Compound	Symmetry	System	Theory	Result
CsLaTi2O6	No. 221	-	r2SCAN+rVV10	total magnetic moment per atom 0.00 μ_B/atom
CaAl3	Pm-3m	(110) surface	DFT (r2SCAN)	surface energy γ 0.74 J m-2